Simulation summary

Crystal; Symmetry; System; Functional; Remark; Result
Ge(100)-(2×1), with one H on each dimer atom; -; "N atom (in C6H14N; bonded to 2 C, and to Ge of the surface) of the adsorbed product of the step Ge-H* + SiH3(NiPr2) → Ge-NiPr2* + SiH4, coverage 0.78 per nm²"; r2SCAN on r2SCAN+rVV10 geometries; the product may have lower forms; "Bader charge of N (ground state) -1.28 e; Bader charge of N (with the core hole, counting its charge) -1.20 e; adsorbate's gain of Bader electrons with the core hole (which overstates the charge transfer) 0.38"
wurtzite AlN; P6_3mc; H–Y defect pair (H(i)–Y(Al)), charge state -1; r²SCAN; -; "Bader charge of N (mean over 3 atoms 2.1 Å from the defect's centre) -2.27 e; Bader charge of Al (mean over 2 atoms 2.3 Å from the defect's centre) 2.41 e; Bader charge of Al (mean over 2 atoms 2.8 Å from the defect's centre) 2.40 e; Bader charge of N (mean over 3 atoms 2.9 Å from the defect's centre) -2.38 e; Bader charge of N (one atom 3.2 Å from the defect's centre) -2.31 e; Bader charge of Al (one atom 3.2 Å from the defect's centre) 2.40 e"
β-Si3N4; P6_3/m; O–Hf defect pair (O(i)–Hf(Si)), charge state -2; r²SCAN; -; "Bader charge of N (one atom 2.1 Å from the defect's centre) -2.13 e; Bader charge of N (mean over 2 atoms 2.3 Å from the defect's centre) -2.14 e; Bader charge of Si (one atom 2.4 Å from the defect's centre) 3.10 e; Bader charge of N (one atom 2.6 Å from the defect's centre) -2.29 e; Bader charge of Si (mean over 2 atoms 2.8 Å from the defect's centre) 3.08 e; Bader charge of Si (mean over 2 atoms 3.0 Å from the defect's centre) 3.08 e"
h-BN; P6_3/mmc; O–B defect pair (ON–BN), using measured cell parameters, net charge -1; r²SCAN; -; Bader charge of N (one atom 3.9 Å from the defect's centre) -2.21 e
wurtzite GaN; P6_3mc; Sc–Be defect pair (ScGa–BeGa), charge -1, atom: N with 1 Be at 1.79 Å, 2 Ga at 1.92 Å and 1 Sc at 2.04 Å, 1.8 Å from the defect; r²SCAN; -; "Bader charge of N (ground state) -1.79 e; change in the Bader charge of N (from the perfect crystal) -0.18 e"
tetragonal NbAl3; I4/mmm; V_Nb–N complex, N coordinated by 5 Al; r²SCAN; -; "Bader charge of N -2.64 e; Bader volume of N 17.0 Å³"